First-principles data

Q: What does r2SCAN shifted to the HSE06 gap give for KHoBeF$_{6}$ [P2$_{1}$/m, No. 11]?
A: The n$_{∞}$ is 1.44, the clamped-ion dielectric permittivity ε(∞) is 2.09, the refractive index n (λ = 589 nm) is 1.45, the birefringence in the long-wavelength limit is 0.013, the optical birefringence at 589 nm is 0.013 and the Abbe number (ν$_{d}$) is 120.